Simulation summary

1. Ag interstitial near the amorphous HfO2/amorphous In3GaZn2O8 interface, 0.5 Å into the amorphous In3GaZn2O8 from interface 2, bonded to 4 O at charge +3, bonded to 3 O + 1 Zn at charge +1: r2SCAN (remark: one site in one model; shallow levels aren't counted; includes a wider rearrangement of the stack) stable defect charge at EF − EV = 0, with EV that of a-In3GaZn2O8 3 e, defect charge state with the Fermi level at the conduction band edge of amorphous In3GaZn2O8 1 e